First-principles data

r²SCAN predicts that MgLa2Sr (space group P4mm) has a formation energy of 0.00 eV/atom.
r²SCAN gives Hf2BaLiF11 (space group I4/m) a formation energy of -4.04 eV/atom.
r²SCAN predicts that Pd3Bi (space group Pmma) has a formation energy of -0.24 eV/atom.
r²SCAN predicts that Ga4ZnMn5 (space group P4/mmm) has a formation energy of -0.20 eV/atom.
r²SCAN+U predicts that Li6MnFeC2O14P2 (space group Pm) has a formation energy of -2.25 eV/atom.
r²SCAN gives HfGeAs (space group P4/nmm) a formation energy of -0.71 eV/atom.
r²SCAN predicts that PuMgLi2Se4 (space group P2/m) has a formation energy of -1.50 eV/atom.
r²SCAN gives LuK3Sb2O6 (space group P-3m1) a formation energy of -2.17 eV/atom.
r²SCAN+rVV10 gives Ac2KI7 (space group Cmmm) a formation energy of -1.67 eV/atom.
r²SCAN predicts that WCa3O5Cl2 (space group Pnma) has a formation energy of -2.95 eV/atom.
r²SCAN+rVV10 gives α-CdCs2I4 (space group P21/m) a formation energy of -1.35 eV/atom.
r²SCAN gives Ti4Ni3Rh2 (space group C2/m) a formation energy of -0.52 eV/atom.